Formula & Space group & System & Theory & Remark & Result \\
\hline
orthorhombic NiCoFe2 & Cmcm, No. 63 & - & DFT-LDA & - & density of electronic states g(E) within roughly 0.2 eV on either side of the Fermi level 0.992 states/eV per atom; spin polarization near the Fermi level -64.68 %; largest atomic spin magnetic moment 2.626 μ_B \\
(111) L12 InLa3 surface & - & film 5.9 angstroms in thickness & r²SCAN & - & density of electronic states g(E) within roughly 0.2 eV on either side of the Fermi level 1.259 states/eV per atom \\
rhombohedral TiKSe2 & R3m, No. 160 & - & GGA-PBE & - & density of electronic states g(E) within roughly 0.2 eV on either side of the Fermi level 0.436 states/eV per atom; ⟨vF⟩ 2.020 10⁵ m/s; spin polarization near the Fermi level 49.66 %; largest atomic spin magnetic moment 0.805 μ_B \\
ZrTiGe2 & Amm2 & (010) surface, 5.8 Å film & DFT-LDA & - & density of electronic states g(E) within roughly 0.2 eV on either side of the Fermi level 0.756 states/eV per atom \\
ScSbSeTe2 & R3m & sheet, 2 layers & PBE+D3(BJ) & doubtful & density of electronic states g(E) within roughly 0.2 eV on either side of the Fermi level 0.238 states/eV per atom \\
TiAl4 & C2/m & (001) surface, 10.2 Å film & DFT-LDA & - & density of electronic states g(E) within roughly 0.2 eV on either side of the Fermi level 0.615 states/eV per atom \\
(100) orthorhombic NbTaAsP surface & Imm2, No. 44 & film 8.4 angstroms in thickness & optB88-vdW & - & density of electronic states g(E) within roughly 0.2 eV on either side of the Fermi level 0.604 states/eV per atom \\
(11-20) WC-type molybdenum phosphide surface & - & film 6.4 angstroms in thickness & GGA-PBE & - & density of electronic states g(E) within roughly 0.2 eV on either side of the Fermi level 0.757 states/eV per atom \\
(100) orthorhombic Al3CoRu2 surface & Cmmm, No. 65 & film 6.2 angstroms in thickness & GGA-PBEsol & - & density of electronic states g(E) within roughly 0.2 eV on either side of the Fermi level 1.026 states/eV per atom \\
(110) orthorhombic Sn2Li7 surface & Cmmm, No. 65 & film 11.9 angstroms in thickness & GGA-PBE & doubtful & density of electronic states g(E) within roughly 0.2 eV on either side of the Fermi level 0.349 states/eV per atom \\
(100) tetragonal RhLaGe3 surface & I4mm, No. 107 & film 6.6 angstroms in thickness & DFT-LDA & - & density of electronic states g(E) within roughly 0.2 eV on either side of the Fermi level 0.383 states/eV per atom \\
(10-10) rhombohedral NiRu surface & R-3m, No. 166 & film 3.8 angstroms in thickness & GGA-PBE & - & density of electronic states g(E) within roughly 0.2 eV on either side of the Fermi level 2.139 states/eV per atom \\
MoReS4 & Pmmn & sheet, 1 layer & r²SCAN & - & density of electronic states g(E) within roughly 0.2 eV on either side of the Fermi level 0.478 states/eV per atom \\
(110) tetragonal CrTiN2 surface & P4/mmm, No. 123 & film 4.2 angstroms in thickness & GGA-PBE & - & density of electronic states g(E) within roughly 0.2 eV on either side of the Fermi level 0.405 states/eV per atom; spin polarization near the Fermi level -5.93 %; largest atomic spin magnetic moment 2.253 μ_B \\
rhombohedral Bi3Se4 & R-3m, No. 166 & sheet, layer number N = 1 & DFT-LDA & - & density of electronic states g(E) within roughly 0.2 eV on either side of the Fermi level 0.327 states/eV per atom \\
PtCuAl3 & P3m1 & - & RPBE & - & density of electronic states g(E) within roughly 0.2 eV on either side of the Fermi level 0.204 states/eV per atom \\
Ni & Fm-3m & (110) surface, 7.3 Å film & GGA-PBEsol & - & density of electronic states g(E) within roughly 0.2 eV on either side of the Fermi level 1.771 states/eV per atom; spin polarization near the Fermi level -82.70 %; largest atomic spin magnetic moment 0.801 μ_B \\
(010) monoclinic NiPtGe2 surface & P21/m, No. 11 & film 5.5 angstroms in thickness & DFT-LDA & - & density of electronic states g(E) within roughly 0.2 eV on either side of the Fermi level 0.561 states/eV per atom \\
manganosite (manganese(II) oxide) & - & (001) surface plane, film 4.3 angstroms in thickness & GGA-PBEsol & not the ground state & density of electronic states g(E) within roughly 0.2 eV on either side of the Fermi level 0.354 states/eV per atom; spin polarization near the Fermi level -13.20 %; largest atomic spin magnetic moment 4.274 μ_B \\
SnSi2 & I4/mmm & - & vdW-DF-cx & - & density of electronic states g(E) within roughly 0.2 eV on either side of the Fermi level 0.464 states/eV per atom; ⟨vF⟩ 12.16 10⁵ m/s \\
monoclinic TaSSe & P21/m, No. 11 & - & rev-vdW-DF2 & - & density of electronic states g(E) within roughly 0.2 eV on either side of the Fermi level 0.475 states/eV per atom \\
(111) face-centered cubic gold surface & - & film 4.7 angstroms in thickness & r²SCAN & doubtful & density of electronic states g(E) within roughly 0.2 eV on either side of the Fermi level 0.280 states/eV per atom \\
FeCu4Al5 & P4/mmm & (101) surface, 8.6 Å film & GGA-PBEsol & doubtful & density of electronic states g(E) within roughly 0.2 eV on either side of the Fermi level 0.434 states/eV per atom \\
(110) L10 AgAu surface & - & film 12.3 angstroms in thickness & GGA-PBE & - & density of electronic states g(E) within roughly 0.2 eV on either side of the Fermi level 0.304 states/eV per atom \\